According to RPBE on r2SCAN geometries, the recoil ejection of F from the surface of HF/Si(100) at a coverage of 1.7 HF per nm² (starting from the clean p(2×2) buckled-dimer surface) (kick along the outward normal to the F atom, which has 1 F-Si bond to the surface and is outermost, 1.18 nm² cell at 0 K) (remark: the same calculation in r2SCAN missed its lab check on differences between elements' cohesive energies) has an unrelaxed removal energy of neutral F (all atoms fixed) of 5.58 eV.